[r²SCAN] Sr3Au3In8 (space group Immm, orthorhombic): average volume per atom = 26.2 Å³/atom
[r²SCAN+rVV10] Ba2Eu2SbAsO (space group I4mm, tetragonal): Eu-site μ_spin magnitude (incl. SOC) = 6.60 μB, total spin magnetic moment with spin-orbit coupling = 13.92 μB per formula unit
[r²SCAN+rVV10] Rb3LiTl4Cl8 (space group C2/m, monoclinic): Vzz(Li) = 0.099 ×10²¹ V/m², EFG asymmetry parameter η at the Li site = 0.12, absolute value of the nuclear quadrupole coupling constant of lithium = 0.096 MHz, highest-frequency Li NQR line = 0.048 MHz
[r²SCAN] La2Pd3GaSi4 (space group P-4m2, tetragonal): mean interband ε″ (800–2500 nm) = 25
[r²SCAN] Ag2HgZnF6 (space group P21/c, monoclinic): enthalpy of formation = -1.71 eV per atom
[r²SCAN] Gd3NbO7 (space group P-1, triclinic): paramagnetic Curie temperature θp = -19 K
[r²SCAN with spin–orbit coupling] La3ReO8 (space group Cmcm): r2SCAN band gap with spin-orbit coupling = 2.21 eV
[r²SCAN+U] NaUGeO5 (space group C2/c): enthalpy of formation = -2.68 eV per atom
[r²SCAN+rVV10] La6MnTe2 (space group P-62m, hexagonal): per-atom electron population of the occupied Te(5s) states = 1.6, occupied Te 5s band center relative to the Fermi level = -12.11 eV, per-atom electron population of the occupied Te(5p) states = 4.3, occupied Te 5p band center relative to the Fermi level = -3.99 eV
[r²SCAN] Sr2CaMg (space group I4/mmm, tetragonal): average volume per atom = 43.6 Å³/atom
[r²SCAN] Ti3Ir2Pd (space group P4/mmm): interband ε2 at 0.5 eV = 57, interband ε2 at 0.75 eV = 61, interband ε2 at 1 eV = 41, interband ε2 at 1.25 eV = 31, interband ε2 at 1.5 eV = 23, interband ε2 at 2 eV = 20
[r²SCAN] Y4NiIr2 (space group R-3m, rhombohedral): interband ε2 at 0.5 eV = 33, interband ε2 at 0.75 eV = 27, interband ε2 at 1 eV = 24, interband ε2 at 1.25 eV = 23, interband ε2 at 1.5 eV = 23, interband ε2 at 2 eV = 15
[r²SCAN] Sr2Ag3AuIn4 (space group P-4m2, tetragonal): mean net atomic charge of Sr from Bader analysis = 1.43 e, mean net atomic charge of Ag from Bader analysis = -0.68 e, mean net atomic charge of Au from Bader analysis = -1.02 e, mean net atomic charge of In from Bader analysis = 0.05 e
[r²SCAN] Sr6ScAl(BO3)6 (space group R-3, rhombohedral): CBM effective mass = 40.00 m₀
[r²SCAN+rVV10] K2MnCr2Se6 (space group C2/m): Vzz(K) = -2.41 ×10²¹ V/m², EFG asymmetry parameter η at the K site = 0.05, absolute value of the nuclear quadrupole coupling constant of potassium = 3.51 MHz, highest-frequency K NQR line = 1.76 MHz, Vzz(Mn) = 0.80 ×10²¹ V/m², EFG asymmetry parameter η at the Mn site = 0.44
[r²SCAN] ScNb5C6 (space group C2/m): L* value = 65, a* = 6, b* = -2, metric chroma C*ab = 7